B6 Ta5 [Cmmm], r2SCAN structure, axes a < c < b by PBEsol + Boltzmann transport with a constant mean free path (remark: not checked against measurements) -> transverse orbital magnetoresistance Δρ/ρ at Bλ = 100 T nm (averaged over three axes) 2.1 %, transverse orbital magnetoresistance Δρ/ρ at Bλ = 1000 T nm (averaged over three axes) 52 %, longitudinal orbital MR ratio [ρ(B) − ρ(0)]/ρ(0) at Bℓ = 100 T nm, three-axis mean 0.79 %, longitudinal orbital MR ratio [ρ(B) − ρ(0)]/ρ(0) at Bℓ = 1000 T nm, three-axis mean 15 %
(La + F)-doped rutile TiO2 (16-f.u. cell, 1 Ti replaced with La, 1 O replaced with F), lowest arrangement found, stress-free, space group Cm, the ideal rutile cell's axes a ≤ b by r²SCAN+rVV10 (remark: not checked against measurements; the rutile cell is partly reconstructed; the rutile cell can't hold a distortion that may lower it) -> unit cell parameter a 4.625 Å, b-axis length 4.633 Å, c 3.021 Å, unit-cell volume per formula unit (V/Z) 32.35 Å3, max. cell-angle deviation from 90° 1.5 degrees
Hf/C co-substituted B1-Al0.75Sc0.25N (Hf on 8.33% of cation sites, C on 8.33% of anion sites), stress-free, one quasi-random Al32Sc12Hf4C4N44 cell by HSE06 on r²SCAN+rVV10 geometries (remark: this method missed its lab check) -> calculated band-gap energy (counting any defect levels) 1.95 eV
tantalum nitride [P-6m2], WC-type structure, in uniaxial strain normal to (10-10), lateral lattice held by r²SCAN -> small-strain constrained modulus 677 GPa
gas-phase reaction [AgEt]2 → 2 AgEt by a collision-limit estimate on ωB97M(2)//PBE0-D3(BJ) (remark: not checked against measurements) -> log10 of the upper limit to the high-pressure-limit rate constant (s⁻¹) at 200 °C 8.3, log10 of the upper limit to the high-pressure-limit rate constant (s⁻¹) at 300 °C 9.9, log10 of the upper limit to the high-pressure-limit rate constant (s⁻¹) at 400 °C 11.1
amorphous indium gallium zinc oxide with an atomic ratio of In:Ga:Zn = 1:3:6, Zn atom (bonded to 4 O; 2.05 Å from the defect) at an O vacancy holding one H (charge -1; as H on metal; the missing O was bonded to 2 Ga and 2 Zn; nearest metals Ga at 1.3 Å, Zn at 1.8 Å, Zn at 2.0 Å, Zn at 3.1 Å and Ga at 3.6 Å) by LAK on r²SCAN geometries (remark: such values missed their lab check; a learned potential made the glass; metals trap two of the electrons, and in HSE06 such forms are almost never as stable as charge +1; includes a lasting rearrangement of the glass; the sign means little, as η is near 1) -> zinc-67 quadrupolar coupling C_Q 19.8 MHz
gas-phase dissociative electron attachment e⁻ + NEtMe2 → NMe2⁻ + C2H5, parent molecule: ethyldimethylamine by ωB97M-V//ωB97X-D3(BJ) (remark: not checked against measurements) -> E_th (thermochemical, 0 K) 2.79 eV
OH-terminated amorphous Ta2O5 (4.7 OH nm⁻²), reaction O-H* + MoO2Br2 → O-MoOBr2(OH)*, 1.27 nm² cell by ωB97M-V//r²SCAN+rVV10 (remark: not checked against measurements; one patch of a glass that a learned potential made; other bonds change too; the slab has a lower form) -> E(adsorbed products) − E(separated reactants), with the surface annealed -1.42 eV
an isolated pair of neutral Na and Ag atoms, lowest electronic state found, head-on collision, by centre-of-mass energy by scalar-relativistic LDA (remark: not checked against measurements) -> distance of closest approach at 1000 eV 0.501 Å, distance of closest approach at 3000 eV 0.3317 Å
rock-salt lanthanum monoselenide, r2SCAN structure by LAK (remark: without dispersion, so weakly bound layers or chains may lie too far apart) -> mean Fermi velocity v_F 7.71 ×10⁵ m/s
Mo(111) slab with a SiF adsorbate layer, 1.2 nm² cell by rev-vdW-DF2 -> integral formation energy per adsorbate at 12.5 nm⁻² coverage, vs. HF(g), SiH4(g) and H2(g) -2.37 eV
BH3(ads) on clean Ir(111), coverage 0.98 per nm², intact by r²SCAN+rVV10 (remark: this method missed its lab check; counts from the monomer, though the vapour can be largely dimers; at best metastable, as a reacted form is lower in r2SCAN+rVV10) -> binding energy to the surface (negative if bound) -2.95 eV
zinc-blende silicon carbide, tungsten on the carbon site, charge +4, W relaxed off the site, like an interstitial beside a vacancy, no free-carrier scattering by PBEsol (partly with r²SCAN force constants) + T-matrix and Boltzmann transport (remark: the same calculation in r2SCAN missed its lab check on dopants that give free carriers; the defect's scattering is probably a little low; may not be converged in the phonon mesh; rough, as it's largely extrapolated to long waves) -> phononic thermal conductivity at room temperature with 1 × 10²¹ defects per cubic centimetre 25.6 W m-1 K-1
amorphous oxide of In and Zn in the atomic ratio 5:1, O atom (bonded to 4 In; 3.19 Å from the defect) at an O vacancy holding one H (charge -1; as H on metal; the missing O was bonded to 3 In; nearest metals In at 1.9 Å, In at 2.0 Å, In at 2.4 Å, In at 2.7 Å and Zn at 4.0 Å) by HSE06 on r²SCAN geometries (remark: such values missed their lab check; a learned potential made the glass; the structure isn't a minimum in HSE06; it may ionize in a larger cell; metals trap two of the electrons, and in HSE06 such forms are almost never as stable as charge +1; the sign means little, as η is near 1) -> ¹⁷O NMR quadrupolar coupling parameter C_Q -2.31 MHz
gas-phase ion-pair formation e⁻ + Mo(EtCp)2H2 → Mo(EtCp)H2⁺ (rearranged) + EtCp⁻ + e⁻ by ωB97M-V//ωB97X-D3(BJ) (remark: not checked against measurements) -> E_th (thermochemical, 0 K) 9.62 eV
tetragonal (P42/nmc) ZrO2 with Gd on 6.25% of the cation sites and compensating vacancies on 1.56% of the O sites, clamped to the polar phase's (001) plane at -3% biaxial strain, in its own lowest orientation, one quasi-random Zr30Gd2O63 cell by r²SCAN (remark: the same calculation in r2SCAN+rVV10 missed its lab check) -> total energy relative to the ferroelectric orthorhombic (Pca2_1) film -30.3 meV per formula unit
Ru2 Si1 [Pnma], ruthenium atoms randomly occupying silicon lattice sites, 6.2 per 100 lattice sites, or 19% of the Si sites by GGA-PBEsol -> typical spacing from one silicon atom to the closest other silicon atom 3.23 Å, typical shortest Si–Ru distance for each Si atom 2.42 Å, typical spacing from one ruthenium atom to the closest other ruthenium atom 2.59 Å
loss of SH from gas-phase Nb(SH)2⁺ to form Nb(SH)⁺ by ωB97M-V//ωB97X-D3(BJ) (remark: not checked against measurements) -> 0 K dissociation energy 3.25 eV
first intermediate in the aqueous cleavage of the Si-Cl bond of SiCl2(OH)-Cl by water, 3 further explicit waters, in pure water, associative path; at this point: adduct by B3LYP-D4/C-PCM -> Si–Cl distance to the leaving group 2.112 Å
gaseous RuHF2⁺, triplet, cation of: difluorohydridoruthenium by ωB97X-D3(BJ) -> Ru–H distance 1.540 Å, central atom–ligand distance d(Ru–F) 1.750 Å, θ_F-Ru-F 127 degrees, F–Ru–H valence angle 96 degrees
LiF bulk phase [Fm-3m], etch reaction LiF(s) + CO(g) → LiF(CO)(g) by RPBE//r²SCAN+rVV10 (remark: only r2SCAN+rVV10 has a lab check's verdict) -> net reaction energy per atom removed 2.04 eV
Cl on O's site in amorphous In-Ga-Zn oxide (In:Ga:Zn = 3:1:1), at an O site originally bonded to Ga at 1.83 Å, In at 2.07 Å, In at 2.20 Å by DD-PBE0 (remark: a learned potential made the glass; not checked against measurements; one site in one model; includes a lasting rearrangement of the glass) -> charge-state transition level (+/−) under the CBM -0.62 eV
single B adatom on one-layer MoS2 by r²SCAN+rVV10 (remark: not checked against measurements; the adatom is metastable, as it's lower once it enters or rearranges the surface) -> ΔE_ads from the free atom (negative = exothermic) -2.795 eV
tantalum iridium telluride [Pmn21], r2SCAN structure, axes a < b < c by r²SCAN + spin-orbit coupling (remark: without dispersion, so weakly bound layers or chains may lie too far apart; its Fermi surface is small, so slight doping could change this greatly) -> product of bulk resistivity and electron mean free path for current along a, with constant mean free path 117 ×10⁻¹⁶ Ω m², ρλ along the b axis at constant λ 2500 ×10⁻¹⁶ Ω m², (ρ₀λ)_c, constant mean free path 992 ×10⁻¹⁶ Ω m², ρ_0λ from the directionally averaged conductivity in the constant-mean-free-path approximation 300 ×10⁻¹⁶ Ω m²